Computed values

With hybrid DFT (HSE06), we obtain for C9H9F3N4O4 [P-1] a calculated least direct gap of 4.46 eV and a calculated band gap with spin-orbit coupling of 4.34 eV.
With DFT (r2SCAN), we obtain for intermetallic MgPd₁₄Bi [P4/mmm] a shear modulus of 40.5 GPa, a Young's modulus of 112 GPa, a Poisson ratio of 0.39, a density of 11.5 g/cm³, a hydrostatic bulk modulus of 164 GPa and a universal anisotropy index of 2.3.
Calculations on Ba₂WO₅ (barium tungsten oxide) [Pnma] with DFT (r2SCAN) yield an elastic constant (C44) of 47.3 GPa, an elastic constant (C55) of 49.9 GPa and an elastic constant (C66) of 40.2 GPa.
Calculations on K4U3TiO12 [I4/mmm] with r²SCAN+U yield a quadrupole coupling size (Ti) of 31.7 MHz and a highest NQR line (Ti) of 6.80 MHz.
Calculations on intermetallic Sr₂CaPt₂ [P4/mbm] with DFT (r2SCAN) yield an electrons per atom (filled shells, Pt 5d) of 9.5 and a band centre from the Fermi level (filled shells, Pt 5d) of -2.71 eV.
With DFT (r2SCAN), we obtain for intermetallic Zr₂Pt₂AlBi [I-42d] a formation energy of -1.03 eV/atom.
Calculations on intermetallic SrCu₃Zn [Imma] with DFT (r2SCAN) yield a volume of 18.9 Å³/atom.
Calculations on Rb₄OsO₄ (rubidium osmium oxide) [C2/m] with DFT (r2SCAN) yield a formation energy of -1.41 eV/atom.
Calculations on MgAgAl4 [C2/m] with DFT (r2SCAN) yield a width of hyperbolic range of 0.00 eV and a mean interband ε2 from 800 to 2500 nm of 53.
With DFT (r2SCAN), we obtain for intermetallic Ti₄Mn [I4/m] a formation energy of -0.04 eV/atom.
Calculations on YZn2P2 [P-3m1] with DFT (r2SCAN) yield a formation energy of -0.79 eV/atom.
With DFT (r2SCAN), we obtain for TlCuHfSe3 [Cmcm] a volume of 23.9 Å³/atom.
Calculations on intermetallic HfNiRhIn [F-43m] with DFT (r2SCAN) yield a volume of 16.1 Å³/atom.
Calculations on intermetallic La₄Ir₂In₅ [P2/m] with DFT (r2SCAN) yield an elastic constant (C46) of 3.6 GPa.
Calculations on Sc4InAl3 [Pmma] with DFT (r2SCAN) yield an electrons per atom (filled shells, Al 3p) of 2.4 and a band centre from the Fermi level (filled shells, Al 3p) of -2.63 eV.
Calculations on NaMnVO₄ (sodium manganese vanadium oxide) [Pnma] with r²SCAN+U yield an elastic constant (C11) of 158 GPa, an elastic constant (C12) of 48.9 GPa, an elastic constant (C13) of 63.2 GPa, an elastic constant (C22) of 138 GPa, an elastic constant (C23) of 55.1 GPa and an elastic constant (C33) of 144 GPa.